Computed values

Task: estimate the HSE06 on r2SCAN geometries result for an O atom (bonded to 3 In; 3.08 Å from the defect) at interstitial H (charge +1; as a hydroxyl; nearest metals Ga at 2.5 Å, In at 2.8 Å, In at 2.9 Å, In at 3.0 Å and In at 3.0 Å) in InGaZnO4 in a low-density amorphous state at 4.75 g/cm³ (remark: such values missed their lab check; a learned potential made the glass; includes a lasting rearrangement of the glass; the sign means little, as η is near 1).
Answer: ¹⁷O quadrupole coupling C_Q (eQV_zz/h) 4.23 MHz